First-principles data

* Sn7Ti3O20 (space group Cmmm, no. 65): r²SCAN highest polar longitudinal frequency 766 cm-1